Calculated properties

Within HISS, NbZrN₂ [P6̄, #174] (in the ZrWN₂ lattice) is found to have an electronic DOS in a window of about ±0.4 eV centered on the Fermi energy of 0.302 states/eV per atom.